Simulation summary

hydroxylated α-Al2O3(0001) slab carrying 15.3 bridging OH groups per square nanometer of surface, O atom (in C2F3O2; bonded to C, and to Al of the surface) of the adsorbed product of the step OH* + CF3COOH → O2CCF3* + H2O, adsorption density 0.73 nm⁻² by r2SCAN on r2SCAN+rVV10 geometries (remark: the product may have lower forms) -> Bader charge of O (ground state) -1.35 e, Bader charge of O (with the core hole, counting its charge) -0.78 e, adsorbate's gain of Bader electrons with the core hole (which overstates the charge transfer) 0.14
dehydrated a-SiO2 surface carrying free OH groups (1.4 per nm²) alongside strained, exposed Si atoms, surface O atom (bonded to Si, and to Hf of the adsorbate; 0.9 Å below the adsorbate-free surface's top heavy atom; one of 3 alike) beside reacted Hf(NEtMe)4 (split into C6H16HfN2 (on O and Si) and 2 × C3H8N (on Si)), adsorption density 0.69 nm⁻² by r2SCAN on r2SCAN+rVV10 geometries (remark: one small patch, and a learned potential made the glass; the surface is metastable, as it has a lower form; other products may be lower) -> Bader charge of O (ground state) -1.47 e, Bader charge of O (with the core hole, counting its charge) -0.84 e, range of the initial-state O 1s shifts over the like atoms (highest less lowest) 0.25 eV
NH2/NH-terminated a-Si3N4 (4.3 NH2 nm⁻², 4.3 NH nm⁻²), O atom (bonded to Ru; accepting 2 H bonds from N) of intact adsorbed RuO4, adsorption density 0.86 nm⁻² by r2SCAN on r2SCAN+rVV10 geometries (remark: one small patch, and a learned potential made the glass; the surface is metastable, as it has a lower form; a bond of the surface opens) -> Bader charge of O (ground state) -0.69 e, local spin moment of O (ground state) 0.15 μB
InGaZnO4 (amorphous, 6.9 surface OH per nm²), surface O atom (bonded to H and Ga, and to Zn of the adsorbate; donating an H bond to O; 0.2 Å above the adsorbate-free surface's top heavy atom) beside intact adsorbed ZnMe2, adsorption density 0.86 nm⁻² by r2SCAN on r2SCAN+rVV10 geometries (remark: one small patch, and a learned potential made the glass; the surface is metastable, as it has a lower form) -> Bader charge of O (ground state) -1.30 e, Bader charge of O (with the core hole, counting its charge) -0.81 e
W(110)–monoclinic HfO2(010)–W(110) junction with O added at an areal density of 5.6 nm⁻², O atom (bonded to 2 Hf at 2.09 to 2.21 Å and 2 W at 2.17 to 2.23 Å; 1.8 Å into the monoclinic HfO2(010) from the electrode's outer plane) in a stack by DFT (r2SCAN) (remark: one small model of the interface) -> Bader charge of O (ground state) -1.32 e, gain of electrons on the atom with a core hole (in the bands within about 1 eV of the Fermi level) -0.02
amorphous HfO2 with 6.7 OH per nm², O atom (bonded to C, and to Hf of the surface; accepting an H bond from O) of intact adsorbed acetylacetone (enol), coverage 0.84 per nm² by r2SCAN on r2SCAN+rVV10 geometries (remark: one small patch, and a learned potential made the glass) -> Bader charge of O (ground state) -1.24 e, Bader charge of O (with the core hole, counting its charge) -0.75 e, adsorbate's gain of Bader electrons with the core hole (which overstates the charge transfer) 0.13
AlN (aluminum nitride), interstitial oxygen atom (O(i)), charge 0, atom: O with 1 N at 1.47 Å and 2 Al at 1.73 to 1.83 Å, part of the defect by DFT (r2SCAN) -> Bader charge of O (ground state) -1.13 e
gaseous bis(acetylacetonato)platinum (Pt(acac)2), O atom (bonded to C and Pt; one of 4 alike), isolated molecule by r2SCAN on r2SCAN+rVV10 geometries -> Bader charge of O (ground state) -1.09 e, Bader charge of O (with the core hole, counting its charge) -0.68 e
monoclinic zirconia, germanium-vacancy pair (Ge(Zr)–V(O)), charge state +2, at the O site coordinated by 3 Zr at 2.05–2.16 Å by DFT (r2SCAN) -> Bader charge of O (one atom 1.5 Å from the defect's centre) -1.35 e, Bader charge of O (one atom 1.7 Å from the defect's centre) -1.32 e, Bader charge of O (one atom 2.0 Å from the defect's centre) -1.31 e, Bader charge of O (one atom 2.7 Å from the defect's centre) -1.30 e, Bader charge of Zr (one atom 2.7 Å from the defect's centre) 2.63 e, Bader charge of Zr (one atom 2.8 Å from the defect's centre) 2.65 e
Ru(0001), with a quarter layer of O in hcp hollows (2×2), surface O atom (bonded to 2 Ru, and to Si of the adsorbate; 0.5 Å above the adsorbate-free surface's top heavy atom) beside reacted SiMe2Cl2 (split into C2H6ClSi (on O and Ru) and Cl (on Ru)), coverage 0.99 per nm² by r2SCAN on r2SCAN+rVV10 geometries (remark: other products may be lower) -> Bader charge of O (ground state) -1.37 e, Bader charge of O (with the core hole, counting its charge) -0.88 e
clean InP(110) surface, O atom (bonded to H and C, and to In of the surface) of intact adsorbed MeOH, adsorption density 0.68 nm⁻² by r2SCAN on r2SCAN+rVV10 geometries -> Bader charge of O (ground state) -1.21 e, Bader charge of O (with the core hole, counting its charge) -0.82 e, adsorbate's gain of Bader electrons with the core hole (which overstates the charge transfer) 0.25
cubic Y2O3 [Ia-3], Sb on Y's site, charge -2, on the Y site with 6 O at 2.25 to 2.33 Å, atom: O with 1 Sb at 2.11 Å and 3 Y at 2.20 to 2.32 Å, 2.1 Å from the defect by DFT (r2SCAN) -> Bader charge of O (ground state) -1.41 e, change in the Bader charge of O (from the perfect crystal) 0.06 e
ZnO (zinc oxide), indium-vacancy pair (In(Zn)–V(O)), net charge +1 e by DFT (r2SCAN) (remark: the vacancy's electrons may be shared out unevenly) -> Bader charge of O (mean over 2 atoms 3.8 Å from the defect's centre) -1.27 e
β-gallium oxide [C2/m], substitutional gold impurity at the gallium site (Au(Ga)), charge 0, on the Ga site with 6 O at 1.94 to 2.07 Å, atom: O with 2 Ga at 1.79 to 1.86 Å, 2.5 Å from the defect by DFT (r2SCAN) -> Bader charge of O (ground state) -1.27 e, change in the Bader charge of O (from the perfect crystal) 0.03 e
monoclinic HfO2(010) between Mo(110) electrodes, O atom (bonded to 4 Hf at 2.12 to 2.40 Å; 4.1 Å into the monoclinic HfO2(010) from the electrode's outer plane) in a stack by DFT (r2SCAN) (remark: one small model of the interface) -> Bader charge of O (ground state) -1.38 e, gain of electrons on the atom with a core hole (in the bands within about 1 eV of the Fermi level) 0.00
Si(100)-(2×1):H,OH with one of each on every dimer and all OH along the same edge of the row, O atom (in O3Ru; bonded to Ru, and to 2 Si of the surface; one of 2 alike) of reacted RuO4 (split into O2Ru (on Si) and 2 × O (on Si)), adsorption density 0.85 nm⁻² by r2SCAN on r2SCAN+rVV10 geometries (remark: other products may be lower) -> Bader charge of O (ground state) -1.60 e, Bader charge of O (with the core hole, counting its charge) -0.98 e, adsorbate's gain of Bader electrons with the core hole (which overstates the charge transfer) 0.39
rhombohedral lanthanum aluminate [R-3c], substitutional germanium impurity at the aluminum site (Ge(Al)), charge +1, atom: O with 1 Ge at 1.89 Å, 1 Al at 1.94 Å and 4 La at 2.55 to 2.90 Å, 1.9 Å from the defect by DFT (r2SCAN) -> Bader charge of O (ground state) -1.46 e, change in the Bader charge of O (from the perfect crystal) 0.10 e
4H-SiC [P63mc], P on C's site next to interstitial O, 4H polytype, charge -1, on the C site with 4 Si at 1.89 Å, atom: O with 3 Si at 1.65 to 1.73 Å, part of the defect by DFT (r2SCAN) -> Bader charge of O (ground state) -1.72 e
HfZrO4 [Pc], C on O's site, polar orthorhombic phase, Hf and Zr in alternate (001) planes, charge -2, on the O site with 2 Hf at 2.12 to 2.24 Å and 2 Zr at 2.15 to 2.26 Å by DFT (r2SCAN) -> Bader charge of O (one atom 3.3 Å from the defect's centre) -1.33 e, Bader charge of O (one atom 3.4 Å from the defect's centre) -1.33 e, Bader charge of O (mean over 2 atoms 3.6 Å from the defect's centre) -1.34 e, Bader charge of O (one atom 3.7 Å from the defect's centre) -1.33 e, Bader charge of O (one atom 4.2 Å from the defect's centre) -1.33 e, Bader charge of O (one atom 4.3 Å from the defect's centre) -1.32 e
hydroxylated anatase TiO2(001) surface (4.7 terminal OH/nm²), surface O atom (bonded to 2 Ti, and to Ti of the adsorbate; 1.0 Å below the adsorbate-free surface's top heavy atom) beside the adsorbed product of the step O-TiCl3* + H2O → O-TiCl2(OH)* + HCl (earlier: TiCl4 binds at O-H and loses Cl as HCl), adsorption density 0.78 nm⁻² by r2SCAN on r2SCAN+rVV10 geometries (remark: the real surface's full reconstruction is left out; the product may have lower forms) -> Bader charge of O (ground state) -1.14 e, Bader charge of O (with the core hole, counting its charge) -0.74 e
gaseous tris(acetylacetonato)aluminium (Al(acac)3), O atom (bonded to C and Al; one of 6 alike), isolated molecule by r2SCAN on r2SCAN+rVV10 geometries -> Bader charge of O (ground state) -1.29 e, Bader charge of O (with the core hole, counting its charge) -0.75 e
Mo(110) (clean surface), O atom (in C10H14CuO4; bonded to C, and to Mo of the surface) of the adsorbed product of the step Cu(acac)2 → Cu(acac)* + acac*, adsorption density 0.89 nm⁻² by r2SCAN on r2SCAN+rVV10 geometries (remark: the product may have lower forms) -> Bader charge of O (ground state) -1.13 e, Bader charge of O (with the core hole, counting its charge) -0.73 e, adsorbate's gain of Bader electrons with the core hole (which overstates the charge transfer) 0.78
clean TiN(100) surface, O atom (bonded to C, and to Ti of the surface) of intact adsorbed EtCOOH, adsorption density 0.86 nm⁻² by r2SCAN on r2SCAN+rVV10 geometries (remark: at best metastable, as a reacted form is lower) -> Bader charge of O (ground state) -1.25 e, Bader charge of O (with the core hole, counting its charge) -0.77 e, adsorbate's gain of Bader electrons with the core hole (which overstates the charge transfer) 0.76
GaN (gallium nitride), fluorine-oxygen pair (F(N)–O(N)), charge +1, atom: O with 4 Ga at 1.95 to 2.11 Å, part of the defect by DFT (r2SCAN) -> Bader charge of O (ground state) -1.32 e